BaV(BF4)F6 in Pnma by DFT-HSE06 -> computed direct gap Eg^dir 4.81 eV, computed band gap with SOC 4.80 eV
(NH₄)₃Fe(PO₃F)₂F₂ in No. 11 by r²SCAN+U+rVV10 -> computed direct gap Eg^dir 3.03 eV
Rb3CrBr6 in R-3c by DFT-HSE06 -> computed direct gap Eg^dir 3.21 eV
KGdHgTe₃ (potassium gadolinium mercury telluride) in No. 63 by DFT-HSE06 -> computed direct gap Eg^dir 1.64 eV, computed band gap with SOC 1.43 eV